DFT results

methylated amorphous SiO2 (a model of SiOCH), with 2.8 Si-CH3 and 1.4 OH per nm², bis(1-dimethylamino-2-propoxo)nickel adsorbed on a full inhibitor layer of (dimethylamino)trimethylsilane (bound by SiMe3(NMe2) + H* → SiC3H9* + C2H7N; 0.7 per nm²), 1.45 nm² cell by r2SCAN+rVV10 (remark: not checked against measurements; one patch of a glass that a learned potential made; the slab may have a lower form) => molecular ΔE_ads (negative for binding) -0.89 eV
amorphous HfO2 with 6.7 OH/nm², tetrakis(dimethylamido)hafnium adsorbed on a full inhibitor layer of 1,2-ethanedithiol (bound by ethanedithiol + OH* → C2H5S2* + H2O; 3.3 per nm²), 1.19 nm² of surface per supercell by r2SCAN+rVV10 (remark: not checked against measurements; one patch of a glass that a learned potential made) => molecular ΔE_ads (negative for binding) -0.86 eV
TiN(111) fully covered by NH groups sitting where the next N atoms would be, (cyclopentadienyl)tris(dimethylamido)hafnium adsorbed, 0.93 nm² of surface per supercell by rev-vdW-DF2//r2SCAN+rVV10 (remark: not checked against measurements) => molecular ΔE_ads (negative for binding) -0.79 eV
pristine Ru(0001), bis(cyclopentadienyl)dimethylhafnium adsorbed on a full inhibitor layer of acetylacetone (enol) (bound by Hacac → C5H7O2* + ½ H2; 2.5 per nm²), less one molecule per cell,, 1.57 nm² of surface per supercell by optB88-vdW//r2SCAN+rVV10 (remark: not checked against measurements) => molecular ΔE_ads (negative for binding) -1.12 eV